{"compound": "ordered Ta2Se0.5S0.5", "space_group": "Imma, no. 74", "method": "mBEEF", "remark": "doubtful: it includes the strain energy of another functional's geometry", "ΔH_mix relative to Ta2Se (P4/nmm) and Ta2S (P4/nmm) [meV per atom]": -5.814}